Computed values

| Formula | Space group | Theory | Remark | Mixing enthalpy with respect to I4/m Rb2TeBr6 and I4/m Rb2TeCl6 [meV per atom] |
|---|---|---|---|---|
| Rb2TeBrCl5 | Cm | rev-vdW-DF2 | doubtful: it includes the strain energy of another functional's geometry | 3.684 |